Calculated properties

| formula | space group | system | functional | remark | E_surf [J/m²] |
|---|---|---|---|---|---|
| Ni8SnAs2 | P-1 | (001) face, slab thickness = 12.0 Å | DFT-HSE06 | doubtful: it includes the strain energy of another functional's geometry | 1.68 |
| ZrTi6Ge4 | R-3m | (0001) face, slab thickness = 14.0 Å | PET-OMat-S (machine-learned potential) | - | 1.67 |
| LiCrGe2O6 | C2/c | (010) face, slab thickness = 8.5 Å | PBEsol+U | doubtful: it includes the strain energy of another functional's geometry | 1.83 |
| Y3PtIn5 | P-62m | (10-10) face, slab thickness = 19.2 Å | HSEsol | doubtful: it includes the strain energy of another functional's geometry | 1.20 |